DFT results

Formula; Theory; Maximum distance from Ti to its first-shell neighbors [Å]
C54 TiSi2; DFT (r2SCAN); 2.778